## SnGe3O8 [C2]
WC results
remark: doubtful: it includes the strain energy of another functional's geometry
ΔE$_{f}$: -1.5 eV per atom

## KNaF$_{2}$ (potassium sodium fluoride) [R$\bar{3}$m]
PBE results
remark: doubtful: it includes the strain energy of another functional's geometry
ΔE$_{f}$: -2.7 eV per atom

## YInSc$_{5}$N$_{7}$ (yttrium indium scandium nitride) [Cm]
PET-MAD-S 1.6+D3(BJ) (machine-learned potential) results
ΔE$_{f}$: -1.9 eV per atom

## rock-salt LaAs [Fm-3m]
PBE results
ΔE$_{f}$: -1.6 eV per atom
experimental value: formation enthalpy -73 kcal/mol (NaCl structure)

## In$_{5}$GaSb$_{5}$As [Cm]
PBEsol+D3(BJ) results
remark: doubtful: it includes the strain energy of another functional's geometry
ΔE$_{f}$: 0.0 eV per atom

## LaIrSi$_{3}$ (lanthanum iridium silicide) [I4mm]
PBE results
ΔE$_{f}$: -0.9 eV per atom

## AlGa$_{3}$N$_{4}$ (aluminum gallium nitride) [Cm]
PBE results
ΔE$_{f}$: -0.7 eV per atom

## AlInGa6Sb6As2 [Imm2, No. 44]
PET-MAD-S 1.6 (machine-learned potential) results
ΔE$_{f}$: -0.2 eV per atom

## Fe$_{3}$Ni$_{5}$B$_{4}$ (iron nickel boride) [Pm]
LDA results
remark: doubtful: it includes the strain energy of another functional's geometry
ΔE$_{f}$: -0.3 eV per atom

## Sn$_{2}$PbGe$_{3}$Si$_{4}$ [Pm]
PET-MAD-S 1.6 (machine-learned potential) results
ΔE$_{f}$: 0.2 eV per atom

## TiNbS4 [Cmmm]
SevenNet-l3i5 (machine-learned potential) results
ΔE$_{f}$: -1.0 eV per atom

## Hf$_{2}$CN [P$\bar{3}$m1]
r2SCAN results
remark: doubtful: it includes the strain energy of another functional's geometry
ΔE$_{f}$: -1.4 eV per atom